Computed values

Task: estimate the DFT-r2SCAN result for a two-dimensional crystal of ordered W0.5Mo0.5Se0.75S0.25Te (remark: doubtful).
Answer: CBM depth below vacuum 4.35 eV

Task: estimate the DFT-PBE result for a (001) surface slab of calcium molybdenum oxide (approx. thickness 8 Å, Se instead of the outermost O).
Answer: CBM depth below vacuum 4.88 eV

Q: What does DFT (LDA) give for the (11-20) surface of Zn2SSe in R3m (3.9 Å film)?
A: The CBM depth below vacuum is 3.22 eV.

Task: estimate the PBE+D3(BJ) result for Ga2AlP3 (010) in #44 (17.5 Å thick).
Answer: CBM depth below vacuum 4.34 eV